r2SCAN meta-GGA gives a Zn atom (bonded to 4 O; 3.06 Å from the defect) at an O vacancy holding one H (charge -1; as H on metal; the missing O was bonded to 1 In and 2 Ga; nearest metals Ga at 1.8 Å, Ga at 2.0 Å, Ga at 2.8 Å, In at 3.0 Å and Zn at 3.3 Å) in In-Ga-Zn oxide (amorphous, 1:3:2 metal atomic ratio) (remark: such values missed their lab check; a learned potential made the glass; metals trap two of the electrons, and in HSE06 such forms are almost never as stable as charge +1; includes a lasting rearrangement of the glass) a quadrupole coupling C_Q of ⁶⁷Zn of 19.9 MHz and a field-gradient asymmetry η of 0.31.